Within r2SCAN ΔSCF on r2SCAN+rVV10 geometries, a Cl atom (bonded to In of the surface; accepting an H bond from O) of reacted HCl (split into Cl (on In) and H (on O)) on hydroxyl-terminated bixbyite In2O3(111) with 3.4 bridging OH groups per square nanometer (coverage 0.56 per nm²) (remark: its lab check passed, but had no case like this; other products may be lower) is found to have a core-level Cl 2p3/2 binding energy (from the vacuum level of the adsorbate-free surface, calibrated to one measured line) of 202.86 eV.

an adlayer of atomic N on Al/Cu-terminated η2-CuAl(001) (axes b < c < a) (1.23 nm² cell) was studied in r2SCAN+rVV10//rev-vdW-DF2 (remark: not checked against measurements; the surface itself rearranges; lies above a mixture of thinner and denser layers in rev-vdW-DF2), where its mean formation energy per adsorbate (2.4 per nm², against N2(g)) equals -0.68 eV, its mean formation energy per adsorbate (4.1 per nm², against N2(g)) equals -0.73 eV and its mean formation energy per adsorbate (6.5 per nm², against N2(g)) equals -0.84 eV.